Computed values

According to transition-state theory on optB88-vdW//r2SCAN+rVV10, AlCl3 adsorbed on a full inhibitor layer of (dimethylamino)trimethylsilane (bound by SiMe3(NMe2) + H* → SiC3H9* + C2H7N; 2.8 per nm²) on amorphous SiO2 with 4.1 OH per nm² (1.45 nm² cell, gas at 10 Pa) (remark: not checked against measurements; one patch of a glass that a learned potential made; the slab has a lower form; with estimated vibrations) has a log10 θeq of the intact molecule at 250 °C, neglecting reactions of -5.0.

According to transition-state theory on rev-vdW-DF2//r2SCAN+rVV10, (tert-butylimido)tris(dimethylamido)tantalum adsorbed on bare W(110) (1.13 nm² cell, gas at 10 Pa) (remark: this method missed its lab check on desorption) has a log10 θeq of the intact molecule at 250 °C, neglecting reactions of 0.0.